| Formula | Symmetry | System | Functional | Remark | E_surf [J m-2] | experimental value |
|---|---|---|---|---|---|---|
| Ca3PbSe4(101) surface | I4/mmm, #139 | - | r2SCAN+rVV10 | - | 0.6 | - |
| SnGeTe2(10-17) surface | P6_3mc, #186 | - | DFT-r2SCAN | may be polar | 0.3 | - |
| zinc-blende GaAs(331) surface | - | - | DFT-r2SCAN | may be polar | 1.0 | GaAs (F-43m): surface energy = 0.76 J/m² ((110) face, fracture surface energy) |
| Mg2SnGeSb4(114) surface | I-4, #82 | - | DFT-r2SCAN | - | 0.6 | - |
| CsAu4Ga4(310) surface | I4/m, #87 | - | DFT-r2SCAN | - | 0.6 | - |
| ScGa7N8(023) surface | Cm, #8 | - | DFT-r2SCAN | - | 1.8 | - |
| ScHfZrN3(103) surface | Imm2, #44 | - | DFT-r2SCAN | - | 1.6 | - |
| Cs8AlO4(110) surface | Ibam, #72 | - | DFT-r2SCAN | - | 0.1 | - |
| Rb3Au3Zn4(10-13) surface | P-3m1, #164 | - | DFT (LDA) | - | 0.6 | - |
| 4H-Ge(10-13) surface | P6_3/mmc, #194 | - | DFT-r2SCAN | - | 1.2 | Ge (Fd-3m): surface energy = 1.06 J/m² ({111} implied) |
| La2Si2As2P3H(101) surface | P2_1, #4 | - | DFT-PBEsol | - | 0.7 | - |
| CrB2 | P63/mmc | (10-10) surface, no spin | DFT-r2SCAN | - | 2.8 | - |
| wurtzite-derived Mg2SbN3 | Cmc21 | (100) surface | r2SCAN+rVV10 | - | 1.6 | - |
| TiVO4(010) surface | Cmmm, #65 | - | DFT-PBEsol | - | 0.4 | - |
| Rb2GaAlSn4(10-1) surface | P2_1, #4 | - | DFT-r2SCAN | - | 0.4 | - |
| RbBaSb(001) surface | Pnma, #62 | - | DFT-r2SCAN | - | 0.4 | - |